Calculations on Hg₆Ge₂O₇ (C2/m) with r2SCAN yield an electron effective mass of 1.20 mₑ.
With r²SCAN+U+rVV10, we obtain for CsSrFe2Br8 (P-1) an electron effective mass of 12.00 mₑ.